First-principles data

Formula; Symmetry; Case; Theory; Result
KBiO2 (potassium bismuth oxide); R-3m, rhombohedral; -; MACE-MPA-0 (machine-learned potential); lowest q = 0 optical phonon frequency ν_opt (minus sign if imaginary) -74.96 cm^-1
ScBi2FeO6 (scandium bismuth iron oxide); R3, rhombohedral; -; RPBE; "reciprocal of the direction-averaged inverse hole effective mass 4.164 mₑ; maximum spin magnetic moment on a single atom 4.022 Bohr magnetons"
Sc5AlN6 (scandium aluminum nitride); P31m, trigonal; -; vdW-DF-cx; reciprocal of the direction-averaged inverse hole effective mass 0.376 mₑ
zinc-blende SnGe; -; at 1 GPa; DFT (LDA); cell volume per atom 27 A^3/atom